First-principles data

| compound | symmetry | system | functional | remark | result | expt. |
|---|---|---|---|---|---|---|
| Co$_2$CaAs$_2$ | I4/mmm | (101)-oriented surface, film thickness 3.7 Å | PBE | - | mean distance to the nearest neighbour 2.372 Å; distance between the film's outermost nuclei 3.189 Å; shortest distance between two atoms 2.210 Å | - |
| TiPdSi2 | P21/m | - | BLYP | - | density of states within about 0.2 eV of the Fermi level 0.331 states/eV per atom | - |
| Ta$_2$O$_5$ (tantala) | Cmmm | (010)-oriented surface, film thickness 19.5 Å | PBEsol | - | electron affinity 4.7 eV | Ta2O5 (phase not stated): electron affinity 3.3 eV |
| HgMg3S2Se2 | P3m1 | - | MACE-MPA-0 (machine-learned potential) | - | volume 26 Å³/atom | - |
| LuLaCO | R3m | neutral vacancy on the C sublattice (VC), 28 atoms per supercell | PBEsol | - | mean outward shift of the defect site's first shell of neighbours 0.088 Å; largest shift of a host atom 0.167 Å | - |
| PbSi$_2$Ge$_3$ | Imm2 | (010)-oriented surface, film thickness 6.1 Å | PBEsol | - | density of states within about 0.2 eV of the Fermi level 0.274 states/eV per atom | - |
| CoAl (cobalt aluminide) | P6$_3$/mmc | - | PET-OMat-S (machine-learned potential) | - | volume 12 Å³/atom | - |
| Sn$_3$Pt$_2$ | P6$_3$/mmc | neutral vacancy on the Pt sublattice (VPt), 30-atom supercell, Sn-rich conditions | SevenNet-0 (machine-learned potential) | - | formation energy 0.0 eV | - |
| MoW$_2$S$_3$Se$_3$ | Cm | - | HSE06@PBE | - | calculated band gap 1.3 eV | - |
| ZrHfSe$_2$Te$_2$ | Pm | sheet, layer count 1 | PBE+D3(BJ) | - | cleavage energy 0.5 J/m2 | - |
| CsRbZn2Br6 | P-6m2 | - | PBEsol | - | electron effective mass 0.72 m_e | - |
| PtAs | P6$_3$/mmc | (11$\bar{2}$0)-oriented surface, film thickness 3.9 Å | r2SCAN+rVV10 | doubtful: it includes the strain energy of another functional's geometry | surface energy 0.5 J/m2 | - |
| BeLiAs | P4/nmm | - | PBE | - | calculated widest gap near the Fermi level 1.008 eV; calculated gap between filled and empty levels 1.008 eV | - |
| PtSb | - | (10-10) film, approximately 11 Å thick, with Pb on the outermost Sb sites | PBE | - | density of states within about 0.2 eV of the Fermi level 0.472 states/eV per atom | - |
| WTaS$_4$ | P$\bar{6}$m2 | Nb on the W site (NbW), substituted fraction x = 1/4 | PBE+D3(BJ) | - | lattice constant a 3.250 Å; lattice constant c 12.00 Å; mean distance from the doped site to its 6 nearest neighbours 2.456 Å; change in volume per atom 1.099 % | - |
| Al$_6$Ga$_4$In$_2$As$_3$P$_9$ | P1 | - | PBEsol | - | formation energy -0.4 eV/atom | - |